Computed values

CSi₃ (No. 156) | PBE | DOS within ~0.2 eV of E_F: 0.161 states/eV per atom
lanthanum nickel borocarbide (No. 139) | RPBE (remark: doubtful) | DOS within ~0.2 eV of E_F: 0.371 states/eV per atom